DFT results

[Ce(CO3)(H2O)7]⁺(aq), capped square antiprismatic, doublet, ligand bound by 2 O; ligand, in any protonation state: carbonate by B3LYP-D4/C-PCM with no outer waters → O-H bond length of the most positive H 0.970 Å, zero-point energy 474.2 kJ/mol, coordination number of Ce 9
aqueous conversion of [As(C2O4)(OH)2]⁻ (seesaw, singlet, ligand bound by 2 carboxyl O) to [AsO(C2O4)]⁻ (trigonal pyramidal, singlet, ligand bound by 2 carboxyl O), balanced by liquid water; ligand, in any protonation state: oxalate by r2SCAN-D4/SMD//B3LYP-D4 with no outer waters (remark: not checked against measurements) → standard Gibbs energy change at 25 °C 11.8 kJ/mol
clean Y2O3(111) slab with the bixbyite structure, ligand transfer O* + NbCl5 → O-NbCl4* + Cl*, which hands Cl to a top Y atom (originally bonded to 5 O), 1.94 nm² supercell by HSE06-D3(BJ)//r2SCAN+rVV10 (remark: not checked against measurements; a higher saddle may lie on the way; the ligand ends on another atom) → activation barrier (from the adsorbed state) 1.57 eV, transition-state energy (relative to the separated reactants) -2.84 eV, reverse barrier 1.81 eV
bixbyite indium sesquioxide, In-site Bi (Bi_In), +2 charge state on the C2 indium site, excluding phonon scattering by free carriers by r2SCAN + T-matrix and Boltzmann transport (remark: this method missed its lab check on dopants that give free carriers; the defect's scattering is probably a little low) → lattice thermal conductivity at 300 K (1e17 defects/cm³) 13.4 W/(m K), lattice thermal conductivity at 300 K (1e18 defects/cm³) 13.4 W/(m K), lattice thermal conductivity at 300 K (1e19 defects/cm³) 13.3 W/(m K), lattice thermal conductivity at 300 K (1e20 defects/cm³) 12.3 W/(m K), lattice thermal conductivity at 300 K (1e21 defects/cm³) 8.51 W/(m K)
amorphous In-Zn mixed oxide with a molar In-to-Zn ratio of 1:2, O atom (bonded to 2 In and 2 Zn; 2.71 Å from the defect) at an O vacancy holding one H (charge -1; as H on metal; the missing O was bonded to 5 Zn; nearest metals Zn at 1.8 Å, Zn at 1.9 Å, Zn at 2.1 Å, Zn at 2.2 Å and Zn at 2.3 Å) by DFT (r2SCAN) (remark: not checked against measurements; a learned potential made the glass; it may ionize in a larger cell; metals trap two of the electrons, and in HSE06 such forms are almost never as stable as charge +1; without the cell's charged background, about 0.2 eV higher per unit of positive charge; with the core hole its sign may differ) → initial-state O 1s binding-energy shift (relative to its element's mean in the defect-free film) -0.26 eV, initial-state O 1s binding-energy shift (relative to the same atom without the defect) -0.14 eV
magnesia, Na-B pair (Na_Mg–B_Mg), lowest-energy structure taken separately for each charge by DFT (r2SCAN) (remark: not checked against measurements) → lowest principal value of the elastic dipole (positive if it expands the crystal) (charge 0) 2.4 eV, middle principal value of the elastic dipole (positive if it expands the crystal) (charge 0) 5.3 eV, highest principal value of the elastic dipole (positive if it expands the crystal) (charge 0) 11.5 eV
amorphous mixed oxide of indium, gallium and zinc in the atomic proportions 1:4:1, H atom (neighbours Ga at 1.71 Å (which has 3 O), Ga at 1.80 Å (3 O); nearest O at 2.64 and 2.80 Å) at an O vacancy holding one H (charge +1; as H on metal; the missing O was bonded to 2 Ga and 1 Zn; nearest metals Ga at 1.9 Å, Ga at 1.9 Å, Zn at 2.3 Å, Zn at 3.6 Å and Zn at 3.7 Å) by HSE06 on r2SCAN geometries (remark: such values missed their lab check, which had only other elements; a learned potential made the glass) → quadrupole coupling C_Q of ²H 0.075 MHz, field-gradient asymmetry η 0.24
amorphous In-Ga mixed oxide with a molar In-to-Ga ratio of 1:2, 13 O atoms (those within 4 Å of the defect) at an O vacancy (charge 0; the missing O was bonded to 3 Ga; nearest metals Ga at 1.5 Å, In at 2.2 Å, Ga at 2.8 Å, Ga at 2.9 Å and Ga at 3.4 Å) by DFT (r2SCAN) (remark: not checked against measurements; a learned potential made the glass) → mean initial-state O 1s binding-energy shift (relative to the same atoms without the defect) -0.15 eV
gallium(III) nitride, H-Fe pair (H_i–Fe_Ga), total magnetization (μB): 5 for q = +1, 4 for q = 0, metastable minimum for q = 0 by DFT (r2SCAN) (remark: the carrier changes its orbital on the way; such barriers missed their lab check, and real ones can be far lower) → Marcus capture barrier (electron capture at charge +1) 0.06 eV, classical capture barrier from the configuration-coordinate curves (hole capture at charge 0) 0.23 eV, Marcus capture barrier (hole capture at charge 0) 0.07 eV
NaCl-type Zn0.67Mg0.33O with Ce on 4.17% of cation sites, compensated by 4.17% cation-site vacancies, zero pressure, one Zn28Mg16Ce2O48 SQS by DFT (PBEsol) (remark: the same calculation in r2SCAN+rVV10 missed its lab check) → energy relative to the wurtzite phase 25.7 meV per formula unit
H diffusion in bulk hcp Ti by DFT (PBEsol) (remark: the same calculation in r2SCAN missed its lab check) → energy of the substitutional H above the most stable state of H there 1.94 eV, energy of the interstitial H above the most stable state of H there 0.00 eV
trimolybdenum silicide (Pm-3n, no. 223), Pt solute, rich limits from the elemental reference phases or the onset of spontaneous vacancy formation, neglecting secondary compound phases by DFT (r2SCAN) (remark: this method missed its lab check; this route is in doubt) → equilibrium activation energy of diffusion by Mo vacancies, from its most stable site (Mo-rich) 5.76 eV, equilibrium activation energy of diffusion by Mo vacancies, from its most stable site (Si-rich) 3.57 eV